First-principles data

Task: estimate the HISS result for Pd3In2Sn3 [R-3m, #166].
Answer: density of states within about 0.2 eV of the Fermi energy 0.298 states/eV per atom